Calculations on a surface Ta atom (bonded to 5 N, and to N of the adsorbate; 0.6 Å below the adsorbate-free surface's top heavy atom; one of 2 alike) beside intact adsorbed SiH(NMe2)3 on bare cubic TaN(100), distorted (coverage 0.65 per nm²) with RPBE ΔSCF on r2SCAN+rVV10 geometries (remark: its lab check passed, but had no case like this; the thin slab distorts; the surface is metastable, as it has a lower form; the slab is probably too thin, so it may be 0.4 eV off) yield a core-level Ta 4f7/2 binding-energy shift (relative to the substrate's own line) of -0.26 eV.